hybrid DFT (HSE06) run on BaZnBi₂ (space group I4/mmm, #139) (remark: doubtful: it includes the strain energy of another functional's geometry) finished: E_f = -0.61 eV atom⁻¹
DFT (r2SCAN) run on Ta₂W₆NbCo (space group Amm2, #38) finished: mean density of states in a window of roughly ±0.2 eV centred on EF = 0.494 states/eV per atom, spin polarization near the Fermi level = 10.47 %, largest local spin magnetic moment μ_spin = 1.799 Bohr magnetons
MN15-L run on BaPbF₆ (space group R3̄, #148) finished: effective mass of electrons = 0.70 m_e
hybrid DFT (HSE06) run on HgSe (space group I4̄3m, #217) (remark: doubtful) finished: calculated direct band gap = 0.415 eV [lab value: HgSe (F-43m): band gap 0.0 eV (zero-gap material)]
HSE06+D3 run on C6H12 (space group P21/c), at 1 GPa finished: distance from carbon to the furthest atom in its first coordination sphere = 1.096 angstrom, ΔV/V = -7.781 %
DFT (PBEsol) run on CdH₁₂TeO₉ (space group R3, #146) finished: incompressibility = 39 GPa
DFT-LDA run on TiTaFePt (space group F-43m), on the lattice of TiTaFeCo finished: net magnetic moment μ = 0.23 μB per atom
hybrid DFT (HSE06) run on SrZn₇O₈ (space group P3m1, #156), on the lattice of CaZn7O8 finished: calculated electronic band gap = 2.71 eV
PET-OMAD-S (machine-learned potential) run on HfPd₄Ga₃ (space group R3̄m, #166) (remark: without LO-TO splitting) finished: highest-frequency Γ mode without LO–TO splitting = 224 cm-1
hybrid DFT (HSE06) run on Cd₃S₂Te (space group Cm, #8), +3% biaxial strain in the (001) plane finished: calculated electronic band gap = 1.40 eV
DFT (PBEsol) run on Lu2CrAlO6 (space group P4/mmm) (remark: not the ground state) finished: V/N = 10.2 Å³ per atom
DFT (r2SCAN) run on Mn₂FeAl₅ (space group Amm2, #38) (remark: doubtful: it includes the strain energy of another functional's geometry) finished: E_f = -0.23 eV atom⁻¹
MS-PBEl run on TiTa3Si2C6 (space group P3m1) finished: E_f = 0.02 eV atom⁻¹
DFT (r2SCAN) run on HfTi3C2N2 (space group Pmmm), +0.5% biaxial strain in the (001) plane finished: V/N = 10.5 Å³ per atom
DFT (r2SCAN) run on Mn₆BSi₂ (space group P6̄2m, #189), no spin finished: unit cell dimension a = 6.257 angstrom, c lattice constant = 2.690 angstrom, ρ = 7.221 g cm⁻³, average nearest-neighbor distance = 2.242 angstrom
DFT (PBEsol) run on Cs₃RuO₄ (space group I4/mmm, #139) finished: calculated electronic band gap = 0.00 eV